Calculated properties

| crystal | space group | case | theory | remark | result | experimental value |
|---|---|---|---|---|---|---|
| Sc2O2S | No. 194 | - | r²SCAN | - | unit-cell parameter a 3.537 Å; unit cell dimension c 12.57 Å; ρ_calc 3.755 g/cm³; mean nearest-neighbor separation 2.231 Å | a = 3.527 Å (hexagonal) |
| ScGa2AlSb4 | No. 12 | - | vdW-DF-C09 | - | DOS within ~0.2 eV of EF 0.497 states/eV per atom | - |
| TiMo5 | No. 123 | - | r²SCAN | - | average volume per atom 16 Å^3/atom | - |
| TiNiGe | P-6m2 | - | SevenNet-0 (machine-learned potential) | - | min. optical phonon freq. at Γ (imag. as negative) 110.5 cm^-1 | - |
| MoInO4 | No. 109 | - | LDA | - | DOS within ~0.4 eV of EF 0.487 states/eV per atom; degree of spin polarisation around EF 6.84 %; maximum local spin moment 0.223 μ_B | - |
| CuMg2AlS4 | No. 82 | - | r²SCAN | - | heat of formation -1.3 eV/atom | - |
| tetragonal scheelite BiVO4 | I41/a | +3% biaxial strain in the (110) plane, other dimensions held | r²SCAN | - | mean nearest-neighbor separation 1.831 Å; first-shell V bond distance (max.) 1.790 Å | - |
| Pb2AlTaO6 | No. 225 | - | OFR2 | - | electron effective mass m* 0.27 mₑ | - |
| GaAl3P3Sb | Cm | - | HSE06 | - | calculated smallest direct gap 1.027 eV | - |
| GaSe2 | P-1 | - | DD-r²SCANH | - | calculated bandgap energy 1.6 eV | - |
| GaN | - | - | PBEsol+D4 | - | min. optical phonon freq. at Γ (imag. as negative) 136.1 cm^-1 | - |
| 4H-SnS2 | - | uniaxially strained by -1.2% along [11-20] | r²SCAN+D3(BJ) | - | average volume per atom 23 Å^3/atom | - |
| BaPbSSe | No. 160 | - | PET-OMAD-S (machine-learned potential) | - | single-crystal elastic constant C44 35.71 GPa; ν_VRH 0.288; aggregate compressional wave velocity VP 3.466 km/s; polycrystalline transverse sound velocity 1.891 km/s; Debye temperature from elastic constants 201.3 K | - |
| Ni5Si | Cmmm | - | PBEsol+SOC | - | magnetic moment 0.0 μB/atom | - |
| Na3TaS2Se2 | Fmm2 | - | PBEsol | - | min. optical phonon freq. at Γ (imag. as negative) 60.36 cm^-1; average ε∞ 5.402; isotropically averaged refractive index n(λ → ∞) 2.324 | - |
| TiPt5 | No. 65 | - | PBEsol | - | bulk modulus B 270 GPa | - |
| LiThNTe | No. 166 | - | PBEsol | - | Debye temperature from elastic constants 276.1 K | - |
| Na2AgAs | No. 63 | in the unit cell of Na2AgSb | DSH | - | calculated bandgap energy 1.1 eV | - |
| YLu3Zr2P6 | No. 38 | - | PET-OMat-S (machine-learned potential) | - | polycrystalline transverse sound velocity 3.160 km/s; Debye temperature from elastic constants 381.6 K | - |
| TiVC2 | No. 194 | - | r²SCAN | - | unit-cell parameter a 2.994 Å; unit cell dimension c 9.764 Å; ρ_calc 5.381 g/cm³; mean nearest-neighbor separation 2.104 Å | - |
| Zr3Zn | No. 221 | - | LDA | doubtful | Fermi velocity averaged over the Fermi surface 3.141 10⁵ m/s | - |
| ReB | No. 62 | - | PBEsol | - | min. optical phonon freq. at Γ (imag. as negative) 88.77 cm^-1 | - |
| Rb2CaMgSb2 | No. 115 | - | PBEsol | - | average volume per atom 36 Å^3/atom | - |
| Hf2RhAu | P4/mmm | on the lattice of Hf2RhZn | PBEsol | - | DOS within ~0.2 eV of EF 0.895 states/eV per atom; Fermi velocity averaged over the Fermi surface 4.787 10⁵ m/s | - |